First-principles data

SrNbNiAs2 [I-4m2] by r2SCAN meta-GGA -> resistivity–mean free path product along the worst axis 33.8 ×10⁻¹⁶ Ω m², spin polarization of the current 19 %
Cs2NbIBr5 [I4mm] by r2SCAN+rVV10 -> Nb magnetic moment 0.70 μ_B